| Compound | System | Functional | Remark | Result |
|---|---|---|---|---|
| (100) facet of HfF4 | reaction Hf(NMe2)4* → Hf vacancy + Hf(NMe2)4(g) at a top Hf atom (originally bonded to 6 F), in-plane supercell area: 1.52 nm2 | RPBE//r²SCAN+rVV10 | not checked against measurements | energy required for desorption of the etch product -0.20 eV |
| amorphous In-Ga-Zn-O (In:Ga:Zn = 2:1:2) | O atom (neighbours Ga at 1.82 Å (which has 4 O), Zn at 1.99 Å (4 O), In at 2.06 Å (5 O)), non-defective cell, melt-quench realization 1, spectrum broadened by 1 eV, photon energies calibrated using the experimental ZnO peak | LAK with a full core hole on r²SCAN geometries | such values missed their lab check; a learned potential made the glass | E_onset (O K-edge, σ = 0.25 Mb) 531.91 eV; O K-edge XAS centroid (528–548 eV) 538.21 eV; O K-edge NEXAFS peak position (1st of 2) 535.3 eV; energy of the 2nd of 2 maxima in the oxygen K-edge X-ray absorption spectrum 537.0 eV |
| bare TiN(100) surface | Hf atom (bonded to 4 Cl, and to N of the surface) of intact adsorbed HfCl4, coverage = 0.86/nm2 | r²SCAN ΔSCF on r²SCAN+rVV10 geometries | its lab check passed, but had no case like this; its calibration, in a metal, may not carry over; less sure for a transition metal in a compound | Hf 4f7/2 binding energy (referenced to the Fermi level, calibrated to one measured line) 16.02 eV |
| hcp Ru(0001) / 12.3 N atoms nm⁻² / hcp Ru(0001) | bottom layer named first, in-plane close-packed directions parallel | PBEsol + Landauer transport | the same calculation in r2SCAN missed its lab check on sharp joins of pure metals; an idealized interface | specific resistance 1.08 fΩ m²; ⟨R⟩, average electron reflection probability 64.6 %; Landauer conductance per unit cross-sectional area 0.5988 ×10¹⁵ S/m² |